| compound | symmetry | method | remark | result |
|---|---|---|---|---|
| orthorhombic Ag2ZnSnTe2S2 | Fmm2 | r2SCAN+rVV10 | - | 44 component of the elastic stiffness tensor in Voigt notation 13.4 GPa; 55 component of the elastic stiffness tensor in Voigt notation 20.1 GPa; 66 component of the elastic stiffness tensor in Voigt notation 7.3 GPa |
| hexagonal Ca3Zn4P2 | P-62m | r2SCAN meta-GGA | - | 11 component of the elastic stiffness tensor in Voigt notation 76.0 GPa; 12 component of the elastic stiffness tensor in Voigt notation 39.0 GPa; 13 component of the elastic stiffness tensor in Voigt notation 49.3 GPa; 33 component of the elastic stiffness tensor in Voigt notation 138 GPa; 44 component of the elastic stiffness tensor in Voigt notation 61.8 GPa |
| orthorhombic La2CoNiSi4 | Amm2 | r2SCAN meta-GGA | - | 44 component of the elastic stiffness tensor in Voigt notation 81.6 GPa; 55 component of the elastic stiffness tensor in Voigt notation 85.7 GPa; 66 component of the elastic stiffness tensor in Voigt notation 57.3 GPa |
| Zr2PdGa2 | P4/mbm | r2SCAN meta-GGA | - | 11 component of the elastic stiffness tensor in Voigt notation 184 GPa; 12 component of the elastic stiffness tensor in Voigt notation 129 GPa; 13 component of the elastic stiffness tensor in Voigt notation 101 GPa; 33 component of the elastic stiffness tensor in Voigt notation 197 GPa; 44 component of the elastic stiffness tensor in Voigt notation 104 GPa; 66 component of the elastic stiffness tensor in Voigt notation 77.6 GPa |
| orthorhombic La3Rh4Zn4 | Immm | r2SCAN meta-GGA | - | 11 component of the elastic stiffness tensor in Voigt notation 146 GPa; 12 component of the elastic stiffness tensor in Voigt notation 93.5 GPa; 13 component of the elastic stiffness tensor in Voigt notation 73.9 GPa; 22 component of the elastic stiffness tensor in Voigt notation 122 GPa; 23 component of the elastic stiffness tensor in Voigt notation 76.7 GPa; 33 component of the elastic stiffness tensor in Voigt notation 147 GPa |
| orthorhombic CuZnRhO4 | Imma | r2SCAN meta-GGA | - | 11 component of the elastic stiffness tensor in Voigt notation 264 GPa; 12 component of the elastic stiffness tensor in Voigt notation 131 GPa; 13 component of the elastic stiffness tensor in Voigt notation 157 GPa; 22 component of the elastic stiffness tensor in Voigt notation 303 GPa; 23 component of the elastic stiffness tensor in Voigt notation 158 GPa; 33 component of the elastic stiffness tensor in Voigt notation 238 GPa |
| Gd2Be2GeO7 | P-421m | r2SCAN meta-GGA | - | 11 component of the elastic stiffness tensor in Voigt notation 287 GPa; 12 component of the elastic stiffness tensor in Voigt notation 124 GPa; 13 component of the elastic stiffness tensor in Voigt notation 94.3 GPa; 33 component of the elastic stiffness tensor in Voigt notation 274 GPa; 44 component of the elastic stiffness tensor in Voigt notation 76.7 GPa; 66 component of the elastic stiffness tensor in Voigt notation 99.2 GPa |
| monoclinic AuTeSe4 | C2/m | r2SCAN+rVV10 | elastically unstable | 11 component of the elastic stiffness tensor in Voigt notation 20.5 GPa; 12 component of the elastic stiffness tensor in Voigt notation 4.2 GPa; 13 component of the elastic stiffness tensor in Voigt notation 8.5 GPa; 22 component of the elastic stiffness tensor in Voigt notation 95.6 GPa; 23 component of the elastic stiffness tensor in Voigt notation 33.6 GPa; 33 component of the elastic stiffness tensor in Voigt notation 35.9 GPa |